First-principles data

Calculations on gaseous Mo(CO)(NO)⁺ (triplet, cation of: carbonyl(nitrosyl)molybdenum) with ωB97X-D3(BJ) yield a Mo partial atomic charge (Hirshfeld) of 0.85 e, a Hirshfeld (stockholder) charge of bound CO of 0.17 e, a Hirshfeld charge on the nitrosyl ligand of -0.01 e, a Hirshfeld N_α − N_β for the Mo atom of 2.38, a Hirshfeld spin on the bound CO of 0.16 and a Hirshfeld spin population on the nitrosyl ligand of -0.54.
With ωB97X-D3(BJ), we obtain for gaseous MoF3⁺ (triplet, cation of: molybdenum trifluoride) a Mo partial atomic charge (Hirshfeld) of 1.32 e, an algebraically smallest Hirshfeld charge of an individual fluorine atom of -0.12 e, a highest Hirshfeld charge on any F atom of -0.09 e, a Hirshfeld N_α − N_β for the Mo atom of 1.82, a minimum F atomic spin population (Hirshfeld) of 0.00 and a maximum Hirshfeld N_α − N_β on one F atom of 0.09.
Calculations on gaseous MoCp2(OH)⁻ (singlet, anion of: bis(cyclopentadienyl)(hydroxo)molybdenum) with ωB97X-D3(BJ) yield a Mo partial atomic charge (Hirshfeld) of 0.39 e, a sum of Hirshfeld atomic charges over each C5H5 ligand of -0.51 e and a total Hirshfeld charge on the hydroxido ligand of -0.37 e.
Calculations on gaseous Mo(NCMe)⁻ (sextet, anion of: (acetonitrile)molybdenum) with ωB97X-D3(BJ) (remark: a ground state's spin is unsure) yield a Mo partial atomic charge (Hirshfeld) of -0.36 e, a Hirshfeld charge on the acetonitrile ligand of -0.64 e, a Hirshfeld N_α − N_β for the Mo atom of 4.88 and a Hirshfeld spin population on the acetonitrile ligand of 0.12.
Calculations on gaseous MoH5⁺ (triplet, rearranged, cation of: molybdenum pentahydride) with ωB97X-D3(BJ) yield a Mo partial atomic charge (Hirshfeld) of 0.84 e, an algebraically smallest Hirshfeld charge of an individual hydrogen atom of -0.06 e, a highest Hirshfeld charge on any H atom of 0.06 e, a Hirshfeld N_α − N_β for the Mo atom of 1.91 and a Hirshfeld N_α − N_β for each H atom of 0.02.
Calculations on gaseous Mo(NtBu)(OH)2⁺ (doublet, cation of: (tert-butylimido)dihydroxomolybdenum) with ωB97X-D3(BJ) yield a Mo partial atomic charge (Hirshfeld) of 1.01 e, a net Hirshfeld charge on the t-butylimido ligand of 0.13 e, a Hirshfeld q(OH) per ligand of -0.06 e, a Hirshfeld N_α − N_β for the Mo atom of 0.98, a Hirshfeld ρ_spin(NtBu) of -0.03 and a Hirshfeld spin population per hydroxo ligand of 0.02.
Calculations on gaseous Mo(C6H6)2 (name: bis(benzene)molybdenum) with ωB97X-D3(BJ) yield a Mo partial atomic charge (Hirshfeld) of 0.24 e and a Hirshfeld charge on each benzene ligand of -0.12 e.
Calculations on gaseous MoCl2I (name: dichloroiodomolybdenum) with ωB97X-D3(BJ) yield a Mo partial atomic charge (Hirshfeld) of 0.49 e, a Hirshfeld partial charge on each chlorine atom of -0.18 e, an I partial atomic charge (Hirshfeld) of -0.12 e, a Hirshfeld N_α − N_β for the Mo atom of 2.70, a Hirshfeld N_α − N_β for each Cl atom of 0.10 and a Hirshfeld N_α − N_β for the I atom of 0.10.